First-principles data

Crystal, Space group, Functional, Result
Tl2AlGe3SiBO12, "I-4, No. 82", DFT (r2SCAN), crystal density 5.01 g/cm^3; decomposition energy (negative if stable) 31 meV/atom; cohesion energy 5.35 eV atom⁻¹
Zr5Al2AsN, C2/c, DFT (r2SCAN), crystal density 6.16 g/cm^3; cohesion energy 5.83 eV atom⁻¹; Fermi-level density of states 0.483 per eV per atom
Sr2LaAgHf2Zr2O12, P1, DFT (r2SCAN), crystal density 7.04 g/cm^3; decomposition energy (negative if stable) 38 meV/atom; cohesion energy 6.84 eV atom⁻¹
In4Ge4O13F, "F-43m, No. 216", DFT (r2SCAN), crystal density 6.81 g/cm^3; decomposition energy (negative if stable) 112 meV/atom; cohesion energy 4.60 eV atom⁻¹; Fermi-level density of states 0.08 per eV per atom
La2O2Te, P-3m1, DFT (r2SCAN), crystal density 6.41 g/cm^3; decomposition energy (negative if stable) 111 meV/atom; cohesion energy 6.35 eV atom⁻¹
CdZnI4, "I41cd, No. 110", r2SCAN+rVV10, crystal density 4.91 g/cm^3; decomposition energy (negative if stable) 19 meV/atom; cohesion energy 2.14 eV atom⁻¹
Ni3In2Se2 shandite, -, DFT (PBEsol), crystal density 8.06 g/cm^3; decomposition energy (negative if stable) -37 meV/atom; Fermi-level density of states 0.58 per eV per atom
IrAgPb2, "Fm-3m, No. 225", DFT (r2SCAN), crystal density 14.13 g/cm^3; decomposition energy (negative if stable) 381 meV/atom; cohesion energy 3.53 eV atom⁻¹; Fermi-level density of states 0.60 per eV per atom
Bi(PO3F)(IO3), "P21/c, No. 14", r2SCAN+rVV10, crystal density 5.85 g/cm^3; decomposition energy (negative if stable) 21 meV/atom; cohesion energy 4.12 eV atom⁻¹
LuCu6Ta7O22, P2/c, r2SCAN+U, crystal density 8.38 g/cm^3; decomposition energy (negative if stable) 37 meV/atom
CH2ClF, P21, rev-vdW-DF2, crystal density 1.70 g/cm^3; decomposition energy (negative if stable) 226 meV/atom
V3Co2PN, "Fd-3m, No. 227", DFT (r2SCAN), crystal density 7.12 g/cm^3; decomposition energy (negative if stable) 21 meV/atom; cohesion energy 5.33 eV atom⁻¹; Fermi-level density of states 0.33 per eV per atom